Relaxed structures from a DFT study of the reaction CoCl2* → CoCl* + Cl* on Co/Si-terminated CoSi(100) precovered with 5.1 I per nm²

They can include metastable forms and reference structures, such as a clean host or a free molecule. Learned potentials proposed many of the starting structures, and made any amorphous part.

A slab (Co48I6Si48), relaxed in rev-vdW-DF2 with the first 48 atoms held:
102
Lattice="12.4992 0 0 -3.1248 9.3744 0 0 0 22.5" pbc="T T F"
Co 0 2.219 6
Co 6.25 2.219 6
Co 3.125 5.344 6
Co 9.374 5.344 6
Co 0 8.469 6
Co 6.25 8.469 6
Si 0.983 0 6.055
Si 7.232 0 6.055
Si 4.107 3.125 6.055
Si 10.357 3.125 6.055
Si 0.983 6.25 6.055
Si 7.232 6.25 6.055
Si 4.687 0.58 6.874
Si 10.937 0.58 6.874
Co 2.468 1.562 6.929
Co 8.718 1.562 6.929
Si 1.562 3.704 6.874
Si 7.812 3.704 6.874
Co -0.657 4.687 6.929
Co 5.593 4.687 6.929
Si -1.562 6.829 6.874
Si 4.687 6.829 6.874
Co 2.468 7.812 6.929
Co 8.718 7.812 6.929
Co 4.687 2.468 8.21
Co 10.937 2.468 8.21
Co 1.562 5.593 8.21
Co 7.812 5.593 8.21
Co -1.562 8.718 8.21
Co 4.687 8.718 8.21
Si 0.58 1.562 8.264
Si 6.829 1.562 8.264
Si 3.704 4.687 8.264
Si 9.954 4.687 8.264
Si 0.58 7.812 8.264
Si 6.829 7.812 8.264
Co 5.344 0 9.139
Co 11.594 0 9.139
Si 3.125 0.983 9.084
Si 9.374 0.983 9.084
Co 2.219 3.125 9.139
Co 8.469 3.125 9.139
Si 0 4.107 9.084
Si 6.25 4.107 9.084
Co -0.906 6.25 9.139
Co 5.344 6.25 9.139
Si 3.125 7.232 9.084
Si 9.374 7.232 9.084
Co 0.025 2.229 10.417
Co 6.245 2.219 10.441
Co 3.135 5.336 10.43
Co 9.39 5.328 10.406
Co 0.017 8.472 10.417
Co 6.266 8.475 10.419
Si 0.987 0.004 10.472
Si 7.237 -0.001 10.48
Si 4.11 3.117 10.515
Si 10.364 3.119 10.484
Si 0.989 6.241 10.478
Si 7.234 6.244 10.48
Si 4.696 0.568 11.322
Si 10.955 0.561 11.295
Co 8.748 1.542 11.329
Co 2.475 1.565 11.329
Si 7.829 3.688 11.312
Co -0.645 4.665 11.324
Si -1.569 6.797 11.305
Si 4.709 6.818 11.312
Co 2.483 7.778 11.328
Co 8.72 7.781 11.284
Si 1.576 3.673 11.358
Co 5.607 4.667 11.362
Co 11.006 2.472 12.591
Co 1.587 5.582 12.6
Co 7.883 5.632 12.584
Co -1.554 8.7 12.559
Co 4.717 8.732 12.575
Co 4.737 2.473 12.701
Si 0.627 1.533 12.827
Si 6.849 1.495 12.768
Si 9.958 4.637 12.803
Si 3.687 4.711 12.77
Si 0.575 7.731 12.772
Si 6.84 7.808 12.846
Si 3.153 0.803 13.425
Co 8.471 9.313 13.397
Si 9.489 0.906 13.526
Co 8.449 3.03 13.463
Si 0.046 4.079 13.535
Si 6.4 4.107 13.51
Co -0.922 6.144 13.464
Co 5.364 6.176 13.483
Si 3.24 7.167 13.534
Si 9.436 7.193 13.495
Co 2.176 9.263 13.452
Co 2.282 2.977 13.673
I 4.469 2.923 15.349
I -1.805 6.563 15.839
I 2.364 8.23 15.842
I 8.7 2.098 15.868
I 0.802 3.096 15.884
I 6.001 6.533 15.906
